formula & method & interfacial energy per unit area (γ$_{int}$) [J m-2] \\
\hline
Zn on BeTe(110) & r²SCAN & 0.449 \\
InAs(110)/Y$_{3}$Si$_{5}$ interface & r²SCAN & -0.177 \\